Calculated properties

HSE06-D3(BJ)//r2SCAN+rVV10 run on clean Si(001)-2×1 terminated by a monolayer of Sb, neutral Ga atom on Si's site, A = 2.36 nm² per surface cell (remark: r2SCAN+rVV10 missed its lab check; its electronic state is in doubt) finished: segregation energy from the ninth atomic layer to the second atomic layer (negative if favourable) = -0.43 eV, segregation energy from the ninth atomic layer to the third atomic layer (between the dimer rows) (negative if favourable) = -0.24 eV, segregation energy from the ninth atomic layer to the fourth atomic layer (between the dimer rows) (negative if favourable) = -0.14 eV, segregation energy from the ninth atomic layer to the fourth atomic layer (under a dimer row) (negative if favourable) = 0.03 eV, segregation energy from the ninth atomic layer to the sixth atomic layer (negative if favourable) = -0.03 eV
r2SCAN+rVV10//rev-vdW-DF2 run on CH₃C(C)CH* → CH₃C(C)C* + H* on Ni(111) (remark: the same calculation in rev-vdW-DF2 missed its lab check) finished: activation barrier from the adsorbed reactant = 0.79 eV
LAK on r2SCAN geometries run on non-crystalline InGaZnO₄ formed by cooling at 3 kelvin per picosecond, O atom (neighbours Zn at 1.87 Å (which has 3 O), Ga at 1.94 Å (5 O), In at 2.16 Å (6 O), In at 2.56 Å (5 O); 2.57 Å from the defect) at an O vacancy (charge +1; the missing O was bonded to 2 In and 1 Zn; nearest metals Zn at 1.9 Å, In at 2.0 Å, In at 2.0 Å, Ga at 3.3 Å and Zn at 3.6 Å) (remark: not checked against measurements; a learned potential made the glass; this form is never the stable one in HSE06) finished: isotropic ¹⁷O hyperfine coupling = -50.8 MHz, principal ¹⁷O hyperfine value (smallest in size) = -42.0 MHz, principal ¹⁷O hyperfine value (middle in size) = -42.1 MHz, principal ¹⁷O hyperfine value (largest in size) = -68.2 MHz
GGA-PBEsol run on N at the coincidence interface of Ir(111) with Ti(0001), one solute atom per 1.02 nm², matched at 16:13 surface cells, rotated by 13.9°, Ti strained by 2.7% and 2.7% (remark: the same calculation in r2SCAN missed its lab check; an idealized interface, with no sites tried inside the Ti; the interface's composition is only metastable; a lower structure may exist; the conductor would break within itself first) finished: Rice-Wang change in the work of separation per solute atom (negative if embrittling) (solute on the Ir fracture surface) = 1.73 eV